orthorhombic PdSe2F in C222_1, orthorhombic
functional: DFT-HSE06
computed band gap: 0.0 eV

tetragonal Nb2MoNi intermetallic in P4/mmm, tetragonal
functional: DFT-HSE06
computed band gap: 0.0 eV